DFT results

Crystal; Space group; System; Functional; Remark; Result
Rb2ZnSe2; Ibam; -; LDA; -; formation energy per atom -1.05 eV per atom
BaPbSO6; P312; -; r2SCAN+rVV10; -; formation energy per atom -1.54 eV per atom
ZnSnF6; R-3; -; MS0; -; calculated band gap 4.36 eV
La2Lu4CuAg; I4mm; -; optPBE-vdW; -; "density of states N(E) averaged over approximately EF ± 0.4 eV 1.341 states/eV per atom; energy relative to the composition-weighted average of LaLu2Cu and LaLu2Ag in their P4mm forms 9.633 meV atom⁻¹"
Al4AsP3; Pmm2; -; r²SCAN; doubtful; directionally averaged hole effective mass (harmonic mean) 0.364 m_e
MgHf2B6; P6/mmm; -; HSE; -; formation energy per atom -0.74 eV per atom
MgS; R3m; -; DD-RSH-CAM; -; calculated band gap 5.39 eV
CdTi4SnC2; P-6m2; -; r2SCAN+rVV10; -; density of states N(E) averaged over approximately EF ± 0.2 eV 0.348 states/eV per atom
CaAg2AlS4; I-42m; -; v2-sregTM; doubtful: the average over energy may be far from the value at the Fermi level itself, and can even change the other way; density of states N(E) averaged over approximately EF ± 0.2 eV 0.333 states/eV per atom
Al4S4TeSe; Imm2; -; LDA; -; calculated band gap 2.45 eV
Co2GaGe; Fm-3m; biaxial ε∥ = +3%, (001) plane; GGA-PBEsol; -; net magnetic moment μ 0.30 μ_B/atom
Sn6SiC; P3m1; +1.5% biaxial strain in the (0001) plane; GFN1-xTB (tight binding); -; "E(ε) − E(0) 2.423 meV atom⁻¹; mean biaxial stress (tension positive) 0.842 GPa"
Ti2WGe2Si4; C222; -; PET-MAD-S 1.6 (machine-learned potential); -; "GH 125.5 GPa; VRH-averaged elastic modulus E 292.7 GPa; νH 0.167; longitudinal wave speed cL in a polycrystal 6.708 km s⁻¹; polycrystalline transverse sound velocity 4.243 km s⁻¹; θD from elastic constants 573.6 K"
La2ScAg3; P4/mmm; -; r²SCAN; -; formation energy per atom -0.25 eV per atom
La2Pd2GeAs; P-6m2; -; vdW-DF3-opt2; doubtful: it includes the strain energy of another functional's geometry; formation energy per atom -1.10 eV per atom
SnGeSSe; R3m; at 1.5 gigapascals; r²SCAN; -; "lattice constant a 3.969 Å; unit cell dimension c 20.66 Å; ρ 5.345 g/cm³; mean distance to the closest neighbouring atom 2.682 Å; distance from germanium to the closest atom in its first coordination shell 2.659 Å; largest Ge–ligand distance in the first coordination shell 2.964 Å"
Rb2Au6SiGe; R3m; -; PET-OMat-S (machine-learned potential); -; bulk elastic modulus 55 GPa
SrCa2LaRu; P4/mmm; -; PET-OMat-S (machine-learned potential); -; "single-crystal elastic constant C44 17.08 GPa; νH 0.254; longitudinal wave speed cL in a polycrystal 3.672 km s⁻¹; polycrystalline transverse sound velocity 2.109 km s⁻¹; θD from elastic constants 210.5 K"
Ga3GeCN3; Pm; at 3 gigapascals; r2SCAN+D3(BJ)-ATM; -; static dielectric constant ε0 10.0
Ti4N3; I4/mmm; -; GGA-PBEsol; -; mean atomic volume 10.5 Å³/atom
Sc2CS; R3m; biaxial ε∥ = +1%, (0001) plane; SevenNet-0 (machine-learned potential); -; "E(ε) − E(0) 2.277 meV atom⁻¹; mean biaxial stress (tension positive) 2.353 GPa"
V2RhC; R-3m; -; PET-OMat-S (machine-learned potential); without LO-TO splitting; ω_max(Γ) 714 cm^-1
Zr2AgAuZn2; P-6m2; -; r²SCAN; -; calculated band gap 0.00 eV
Al5Sb3As2; Cm; -; GGA-PBEsol; -; calculated lowest direct bandgap 1.241 eV
NH4Br; Imm2; -; r2SCAN+D3(BJ)-ATM; -; calculated lowest direct bandgap 4.836 eV
In2PSb; C2/m; -; GGA-PBEsol; -; density of states N(E) averaged over approximately EF ± 0.4 eV 0.447 states/eV per atom
Lu2NS; P63/mmc; -; PET-OMat-S (machine-learned potential); -; formation energy per atom -1.88 eV per atom
Sn5SSe3Te; R3m; +1.5% uniaxial strain along [0001], other dimensions held; HSE; doubtful: a control may not isolate what it is meant to, or may not be quite as described; "calculated lowest direct bandgap 0.384 eV; E(ε) − E(0) 0.771 meV atom⁻¹; axial stress under uniaxial loading (tensile positive) 0.484 GPa"
La2Ag6AlGa3; P-6m2; -; GGA-PBEsol; -; formation energy per atom -0.29 eV per atom
Zr4In2BC; P-3m1; -; GGA-PBEsol; -; "single-crystal elastic constant C33 208.2 GPa; single-crystal elastic constant C44 63.39 GPa; νH 0.240; longitudinal wave speed cL in a polycrystal 5.533 km s⁻¹; polycrystalline transverse sound velocity 3.237 km s⁻¹; θD from elastic constants 403.8 K"
Hf4IrAu; P4/mmm; +3% uniaxial deformation along [001], cell otherwise fixed; LDA; -; "density of states N(E) averaged over approximately EF ± 0.2 eV 0.528 states/eV per atom; E(ε) − E(0) 10.42 meV atom⁻¹; axial stress under uniaxial loading (tensile positive) 5.956 GPa"
Ta4Au; I4/m; biaxially strained by +2% in the (110) plane, cell otherwise fixed; PET-OMAD-S (machine-learned potential); -; "E(ε) − E(0) 16.91 meV atom⁻¹; mean biaxial stress (tension positive) 7.412 GPa"